- cubic uranium monoarsenide (001) surface (Fm-3m), slab thickness = 11.4 Å: rVV10 density of states within about 0.2 eV of the Fermi level 2.067 states/eV per atom, spin polarisation near the Fermi level 75.44 %, largest spin moment on one atom 2.069 μB